{"formula": "fcc Pd(100)/tetragonal BaHfN2(001) stack", "xc": "r²SCAN+rVV10", "remark": "this method failed a lab check: work of separation", "work of separation [J/m²]": 1.70}
{"formula": "tetragonal SnO2(100) deposited on perovskite YScO3(001)", "xc": "r²SCAN+rVV10 with HSE06 band edges", "valence offset (film less substrate) [eV]": 0.140, "conduction offset (film less substrate) [eV]": -3.31}